First-principles data

* two-atom system of uncharged N and Ga in free space, lowest electronic state found, head-on collision, by centre-of-mass energy: scalar-relativistic LDA (remark: not checked against measurements) turning-point distance for a collision energy of 1000 eV 0.3788 angstrom, turning-point distance for a collision energy of 3000 eV 0.2352 angstrom
* an isolated pair of neutral Nb and Xe atoms, lowest electronic state found, head-on collision, by centre-of-mass energy: scalar-relativistic r²SCAN (remark: not checked against measurements) turning-point distance for a collision energy of 1000 eV 0.711 angstrom, turning-point distance for a collision energy of 3000 eV 0.508 angstrom
* an isolated pair of neutral K and Sb atoms, lowest electronic state found, head-on collision, by centre-of-mass energy: scalar-relativistic PBE0 (remark: not checked against measurements) turning-point distance for a collision energy of 1000 eV 0.601 angstrom, turning-point distance for a collision energy of 3000 eV 0.407 angstrom
* an isolated pair of neutral Al atoms, lowest electronic state found, head-on collision, by centre-of-mass energy: scalar-relativistic Hartree-Fock (remark: not checked against measurements) turning-point distance for a collision energy of 1 eV 1.971 angstrom, turning-point distance for a collision energy of 3 eV 1.795 angstrom, turning-point distance for a collision energy of 10 eV 1.503 angstrom, turning-point distance for a collision energy of 30 eV 1.147 angstrom, turning-point distance for a collision energy of 100 eV 0.816 angstrom, turning-point distance for a collision energy of 300 eV 0.596 angstrom
* two-atom system of uncharged Rb and Bi in free space, lowest electronic state found, head-on collision, by centre-of-mass energy: scalar-relativistic r²SCAN (remark: not checked against measurements; lacks spin-orbit coupling, which matters here) turning-point distance for a collision energy of 1 eV 2.522 angstrom, turning-point distance for a collision energy of 3 eV 2.275 angstrom, turning-point distance for a collision energy of 10 eV 1.920 angstrom, turning-point distance for a collision energy of 30 eV 1.608 angstrom, turning-point distance for a collision energy of 100 eV 1.271 angstrom
* two-atom system of uncharged Be and Mg in free space, lowest electronic state found, head-on collision, by centre-of-mass energy: scalar-relativistic ωB97M-V (remark: not checked against measurements) turning-point distance for a collision energy of 1 eV 2.176 angstrom, turning-point distance for a collision energy of 3 eV 1.816 angstrom, turning-point distance for a collision energy of 10 eV 1.301 angstrom, turning-point distance for a collision energy of 30 eV 0.888 angstrom, turning-point distance for a collision energy of 100 eV 0.604 angstrom, turning-point distance for a collision energy of 300 eV 0.4049 angstrom
* an isolated pair of neutral He and Re atoms, lowest electronic state found, head-on collision, by centre-of-mass energy: scalar-relativistic MP2 (remark: not checked against measurements) turning-point distance for a collision energy of 300 eV 0.4728 angstrom, turning-point distance for a collision energy of 1000 eV 0.2988 angstrom, turning-point distance for a collision energy of 3000 eV 0.1835 angstrom
* two-atom system of uncharged C and Pb in free space, lowest electronic state found, head-on collision, by centre-of-mass energy: scalar-relativistic CCSD(T) (remark: not checked against measurements) turning-point distance for a collision energy of 300 eV 0.677 angstrom, turning-point distance for a collision energy of 1000 eV 0.4648 angstrom, turning-point distance for a collision energy of 3000 eV 0.3072 angstrom
* two-atom system of uncharged B and Hf in free space, lowest electronic state found, head-on collision, by centre-of-mass energy: scalar-relativistic PBE0 (remark: not checked against measurements) turning-point distance for a collision energy of 1000 eV 0.4117 angstrom, turning-point distance for a collision energy of 3000 eV 0.2685 angstrom
* isolated neutral Ag–Ag atom pair, lowest electronic state found, head-on collision, by centre-of-mass energy: scalar-relativistic ωB97M-V (remark: not checked against measurements) turning-point distance for a collision energy of 1000 eV 0.705 angstrom, turning-point distance for a collision energy of 3000 eV 0.509 angstrom
* two-atom system of uncharged Al and Re in free space, lowest electronic state found, head-on collision, by centre-of-mass energy: scalar-relativistic LDA (remark: not checked against measurements) turning-point distance for a collision energy of 300 eV 0.783 angstrom, turning-point distance for a collision energy of 1000 eV 0.554 angstrom, turning-point distance for a collision energy of 3000 eV 0.3854 angstrom
* two-atom system of uncharged Ge and Hf in free space, lowest electronic state found, head-on collision, by centre-of-mass energy: scalar-relativistic PBE0 (remark: not checked against measurements; lacks spin-orbit coupling, which matters here) turning-point distance for a collision energy of 1 eV 1.881 angstrom, turning-point distance for a collision energy of 3 eV 1.796 angstrom, turning-point distance for a collision energy of 10 eV 1.618 angstrom, turning-point distance for a collision energy of 30 eV 1.391 angstrom, turning-point distance for a collision energy of 100 eV 1.123 angstrom